Computed values

formula; space group; theory; density of states within about 0.2 eV of the Fermi energy [states/eV per atom]
InGe2Sb; I-42d; r²SCAN; 0.020